Computed values

HSE06 gives O-site C paired with Hf-site Ti in hafnium zirconate in Pc (polar orthorhombic phase, Hf and Zr in alternate (001) planes, charge -1, spin 1/2, on the O site with 2 Hf and 1 Zr at a mean 2.11 Å, about C1 symmetry, nucleus: O with 2 Zr at 2.03 to 2.15 Å and 1 Hf at 2.11 Å, 2.93 Å from the atom with the most spin) (remark: this charge is never the stable one) a ¹⁷O isotropic hyperfine coupling constant of -8.66 MHz, a ¹⁷O anisotropic HFCC A_aniso (A∥ = A_iso + 2A_aniso) of -2.73 MHz, a ¹⁷O C_Q of 1.65 MHz, an EFG asymmetry parameter η of 0.85, an integrated spin magnetization in the atom's Voronoi volume of 0.017 electrons and an atomic s spin population ρ_s (PAW sphere) of 0.001 electrons. r²SCAN on HSE06 geometries predicts that Zr-site Hf paired with Zr-site Mg in baddeleyite (zirconium(IV) oxide) (charge -1, spin 1/2, about C1 symmetry, nucleus: O with 1 Hf at 2.05 Å and 2 Zr at 2.08 to 2.21 Å, 2.68 Å from the atom with the most spin) (remark: this charge is never the stable one; in a test radical the isotropic part was over 25% off the all-electron value) has a ¹⁷O isotropic hyperfine coupling constant of -15.5 MHz and a ¹⁷O anisotropic HFCC A_aniso (A∥ = A_iso + 2A_aniso) of -12.1 MHz. r²SCAN on HSE06 geometries predicts that Hf-site La paired with an interstitial Cu atom in monoclinic hafnium(IV) oxide in P2_1/c (charge -1, spin 1/2, about C1 symmetry, nucleus: O with 4 Hf at 2.10 to 2.26 Å, 2.88 Å from the atom with the most spin) (remark: this charge is never the stable one; in a test radical the isotropic part was over 25% off the all-electron value) has a ¹⁷O isotropic hyperfine coupling constant of -19.6 MHz and a ¹⁷O anisotropic HFCC A_aniso (A∥ = A_iso + 2A_aniso) of -7.57 MHz. HSE06 predicts that Hf on Al's site next to a vacancy of Al in α-Al2O3 in R-3c (charge +2, spin 2, about C1 symmetry, nucleus: O with 4 Al at 1.87 to 1.98 Å, 4.84 Å from the atom with the most spin) (remark: the ground state is unsure) has a ¹⁷O isotropic hyperfine coupling constant of -7.43 MHz, a ¹⁷O anisotropic HFCC A_aniso (A∥ = A_iso + 2A_aniso) of -5.87 MHz, a ¹⁷O C_Q of 3.11 MHz, an EFG asymmetry parameter η of 0.71, an integrated spin magnetization in the atom's Voronoi volume of 0.133 electrons and an atomic s spin population ρ_s (PAW sphere) of 0.005 electrons.